{"compound": "W substituting for Al at the Σ5 (310)[001] symmetric tilt grain boundary in θ-CuAl2", "system": "Al substitutional site, 1.6 Å off the boundary plane, 1 solute/0.91 nm²", "method": "DFT (r2SCAN)", "remark": "not checked against measurements", "segregation energy from a substitutional site in bulk CuAl2 (negative if bound) [eV]": 0.11}